First-principles data

According to r²SCAN, interstitial Ta at the Frank partial of vacancy type in Si (Fd-3m) (Burgers vector 1/3⟨111⟩, line along ⟨110⟩, fault plane (111), core structure: 5/7 ring, with every atom fourfold, one defect per 15.4 Å of line) has a nearest-neighbour distance of Ta in the bulk, charge state 0 of 2.45 Å, a net charge on the tantalum atom from Löwdin population analysis, for the bulk defect with total charge 0 of 0.03 e, a Hirshfeld moment on the Ta atom in the bulk crystal (q = 0) of 0.33 Bohr magnetons and a bulk defect relaxation volume (q = 0) of 6.5 Å³.